Simulation summary

compound, symmetry, system, theory, remark, result
monoclinic ordered Cd0.5Zn0.5S0.75Se0.25, "Pm, No. 6", "neutral S vacancy (V_S) (site 3 of 3), 32-atom simulation cell", LDA, -, theoretical widest gap near the Fermi level 1.731 eV; theoretical gap between filled and empty levels 1.731 eV
trigonal Mg3S2Se, "P3m1, No. 156", "substitutional Au impurity at the Mg site (Au_Mg) (next to 3 S and 1 Se), on 1 of 12 sublattice sites", HSEsol, doubtful, theoretical widest gap near the Fermi level 2.547 eV; net spin moment of the cell 1 μB; largest spin moment on one atom 0.274 μB
tetragonal KAg2SbS4, "I-42m, No. 121", -, PBE, -, theoretical widest gap near the Fermi level 0.972 eV; theoretical gap between filled and empty levels 0.529 eV
antifluorite K2PtCl6, Fm-3m, "Rb substituting for K, 1 in 8", PBEsol, -, theoretical widest gap near the Fermi level 1.707 eV; theoretical gap between filled and empty levels 1.707 eV